First-principles data

tetragonal MnBaGe (space group P4/nmm, No. 129), under 2 GPa pressure
functional: DFT (PBEsol)
remark: without LO-TO splitting
maximum zone-center phonon frequency (no LO-TO splitting): 284 cm^-1

B2NAs (space group P-4m2), +0.8% uniaxial strain along [001]
functional: r2SCAN meta-GGA
remark: without LO-TO splitting
maximum zone-center phonon frequency (no LO-TO splitting): 859 cm^-1

tetragonal MoTi₂ (space group I4/mmm, No. 139)
functional: PET-OMat-S (machine-learned potential)
remark: without LO-TO splitting
maximum zone-center phonon frequency (no LO-TO splitting): 273 cm^-1

monoclinic zinc pyroarsenate (space group C2/m, No. 12), under 15 GPa pressure
functional: PBEsol0
remark: without LO-TO splitting
maximum zone-center phonon frequency (no LO-TO splitting): 1109 cm^-1